Simulation summary

reduced-density amorphous InGaZnO4 (ρ = 4.75 g cm⁻³), Ga atom (bonded to 4 O at 1.81 to 1.92 Å), pristine, quenched model 7 / HSE06 on r2SCAN geometries (remark: such values missed their lab check; a learned potential made the glass) / quadrupole coupling C_Q of ⁷¹Ga: -21.1 MHz
a-Ga2O3, Ga atom (bonded to 4 O; to 5 O without the defect; 2.30 Å from the defect) at an O vacancy (charge 0; the missing O was bonded to 3 Ga; nearest metals Ga at 1.4 Å, Ga at 1.5 Å, Ga at 2.3 Å, Ga at 3.2 Å and Ga at 3.6 Å) / HSE06 on r2SCAN geometries (remark: such values missed their lab check; a learned potential made the glass) / quadrupole coupling C_Q of ⁷¹Ga: -26.6 MHz
amorphous 2:1:1 indium-gallium-zinc oxide, Ga atom (bonded to 4 O at 1.82 to 1.87 Å), pristine, quenched model 4 / HSE06 on r2SCAN geometries (remark: such values missed their lab check; a learned potential made the glass) / quadrupole coupling C_Q of ⁷¹Ga: 9.8 MHz
amorphous 1:3:2 indium-gallium-zinc oxide, Ga atom (bonded to 5 O; 2.63 Å from the defect) at interstitial H (charge +1; as a hydroxyl; nearest metals Zn at 2.4 Å, Zn at 2.5 Å, In at 2.6 Å, Ga at 2.6 Å and In at 2.7 Å) / LAK on r2SCAN geometries (remark: such values missed their lab check; a learned potential made the glass) / quadrupole coupling C_Q of ⁷¹Ga: -8.6 MHz
amorphous ternary oxide containing indium and gallium in a mole ratio of 1 to 1, Ga atom (bonded to 4 O; 3.58 Å from the defect) at an O vacancy holding one H (charge +1; as H on metal; the missing O was bonded to 1 In and 2 Ga; nearest metals Ga at 1.7 Å, In at 2.2 Å, Ga at 2.8 Å, In at 3.4 Å and Ga at 3.6 Å) / LAK on r2SCAN geometries (remark: such values missed their lab check; a learned potential made the glass; includes a lasting rearrangement of the glass) / quadrupole coupling C_Q of ⁷¹Ga: -13.9 MHz